Computed values

Compound & Space group & System & Functional & Remark & Result \\
\hline
Hf2ScKO6 & Amm2 & - & PBE+U & - & calculated smallest direct gap 3.605 eV \\
Ti2InN & P63/mmc & at 6 GPa & PW91 & - & D(E) averaged from about 0.2 eV below to about 0.2 eV above E_F 0.508 states/eV per atom \\
K2GeBr6 & P4/mnc & fixed K2SnBr6 cell & PBE+D3(BJ) & doubtful & hole effective mass (harmonic mean over directions) 1.373 m_0 \\
TiSi4C5 & R3m & -2% biaxial strain in the (0001) plane & DFT-PBEsol & - & hole effective mass (harmonic mean over directions) 0.803 m_0; strain energy E_s 14.55 meV/atom; avg. in-plane stress (+ = tension) -11.12 GPa \\
ZrGe2SiO8 & Pmmm & - & DFT-PBE & - & Voigt–Reuss–Hill shear modulus 111.1 GPa; Young's modulus (Voigt–Reuss–Hill average) 282.1 GPa \\
Mo3SnTe8 & Pmm2 & - & rVV10 & - & crystallographic density D_x 6.986 g/cc; average nearest-neighbor distance 2.810 Å; cell parameter a 3.658 Å; lattice parameter b 14.42 Å; lattice constant c 6.432 Å; avg. NN distance at the Sn site (6 neighbors) 3.045 Å \\
NbTiC2 & Imma & - & DFT-r2SCAN & - & crystallographic density D_x 6.373 g/cc; average nearest-neighbor distance 2.198 Å; cell parameter a 6.240 Å; lattice parameter b 8.829 Å; lattice constant c 6.236 Å \\
Sn2ZrTiO6 & P4mm & - & revPBE & - & calculated smallest direct gap 2.208 eV \\